First-principles data

1. SnCuO2 in P4mm, tetragonal: PBE+D3(BJ) cell parameter a 3.858 angstrom, length of lattice vector c 4.066 angstrom, calculated density 5.877 g/cm3, mean nearest-neighbor separation 2.035 angstrom, average interlayer spacing 4.066 angstrom
2. Mg4TeSSe2 in I-42m, tetragonal: PBE+D3(BJ) volume 26.4 Å3/atom